DFT results

crystal & case & functional & remark & result \\
\hline
copper–cadmium neutral-atom pair in isolation & spin treatment: unrestricted, state: lowest found & scalar-relativistic PBE0 & unlike r2SCAN's & N↑ − N↓ at 0.5 Å separation 1; N↑ − N↓ at 0.8 Å separation 1 \\
an isolated pair of neutral N and V atoms & lowest electronic state found, spin-unrestricted & scalar-relativistic r2SCAN & - & N↑ − N↓ at 0.1 Å separation 0.00; N↑ − N↓ at 0.125 Å separation 0.00; N↑ − N↓ at 0.15 Å separation 0.00; N↑ − N↓ at 0.2 Å separation 0.00; N↑ − N↓ at 0.25 Å separation 0.00; N↑ − N↓ at 0.3 Å separation 0.00 \\
an isolated pair of neutral O and Ba atoms & lowest electronic state found, spin-unrestricted & scalar-relativistic r2SCAN & spin-contaminated, so the true ground state's may differ & N↑ − N↓ at 0.25 Å separation 0.00; N↑ − N↓ at 0.45 Å separation 0.00 \\
lanthanum–platinum neutral-atom pair in isolation & spin treatment: unrestricted, state: lowest found & scalar-relativistic ωB97M-V & unlike r2SCAN's & N↑ − N↓ at 0.7 Å separation 3 \\
phosphorus–chromium neutral-atom pair in isolation & spin treatment: unrestricted, state: lowest found & scalar-relativistic r2SCAN & spin-contaminated, so the true ground state's may differ & N↑ − N↓ at 0.6 Å separation 1; N↑ − N↓ at 0.7 Å separation 1; N↑ − N↓ at 1.8 Å separation 3; N↑ − N↓ at 2 Å separation 3 \\
potassium–tin neutral-atom pair in isolation & spin treatment: unrestricted, state: lowest found & scalar-relativistic Hartree-Fock & unlike r2SCAN's & N↑ − N↓ at 0.45 Å separation 3; N↑ − N↓ at 0.9 Å separation 1; N↑ − N↓ at 2 Å separation 3 \\
titanium–zinc neutral-atom pair in isolation & spin treatment: unrestricted, state: lowest found & scalar-relativistic r2SCAN & - & N↑ − N↓ at 1.1 Å separation 4; N↑ − N↓ at 1.2 Å separation 4; N↑ − N↓ at 1.3 Å separation 4; N↑ − N↓ at 1.4 Å separation 4; N↑ − N↓ at 1.5 Å separation 4; N↑ − N↓ at 1.6 Å separation 4 \\
silver–platinum neutral-atom pair in isolation & spin treatment: unrestricted, state: lowest found & scalar-relativistic r2SCAN & - & N↑ − N↓ at 2.2 Å separation 1; N↑ − N↓ at 2.4 Å separation 1 \\